First-principles data

- Si(100)-(2×1), with one H on each dimer atom, then modified (H replaced by F: 0.8 per nm²), recoil ejection of SiF from the surface, kick along the outward normal to the group SiF as a whole, which has 3 Si-Si bonds to the surface and whose Si lies 1.51 Å below the highest atom, 1.18 nm² cell at 0 K: r2SCAN mean length of its Si-Si bonds to the surface (before the kick) 2.37 Å, Si-F bond length within the group (before the kick) 1.62 Å, initial net Bader charge of the group -0.09 e